First-principles data

InBSb2 in R3m by HSE06 hybrid DFT => E_form 0.32 eV/atom
MoRhCu2 in P4/mmm by SCAN => E_form 0.26 eV/atom
V2MoCo9 in P-3m1 by optB86b-vdW (remark: doubtful: it includes the strain energy of another functional's geometry) => E_form -0.16 eV/atom
Ga5P3AsSb in R3m, #160 by r2SCAN+rVV10 => E_form -0.38 eV/atom
LiScPb2O6 in R3 by MACE-MPA-0 (machine-learned potential) => E_form -1.81 eV/atom
Sr2Ir2GaSi in P4mm, #99 by GGA-PBEsol => E_form -0.64 eV/atom
RhSbSe in P213, #198 by HSE06 hybrid DFT => E_form -0.78 eV/atom
Ga3AlAs2Sb2 in R3m, #160 by GAM => E_form -0.08 eV/atom
MgRh2 in Fd-3m, #227 by r2SCAN meta-GGA => E_form -0.25 eV/atom
LiBaBO3 in C2/m, #12 by r2SCAN meta-GGA => E_form -2.75 eV/atom
Ca4BiS2I in I4/mmm, #139 by GGA-PBEsol => E_form -1.58 eV/atom
Ti3NiPd2Ge3 in Amm2, #38 by DFT-LDA => E_form -0.75 eV/atom
ZnSi in Pnma, #62 by r2SCAN+SOC => E_form 0.32 eV/atom
Zr2Cu4Si3Ge in Amm2, #38 by r2SCAN meta-GGA => E_form -0.46 eV/atom
ordered Mg0.5Cd0.5O in Pmmn, #59 by r2SCAN meta-GGA => E_form -2.08 eV/atom
Ti6Nb2CN in Fm-3m, #225 by DFT-LDA (remark: doubtful: it includes the strain energy of another functional's geometry) => E_form -0.64 eV/atom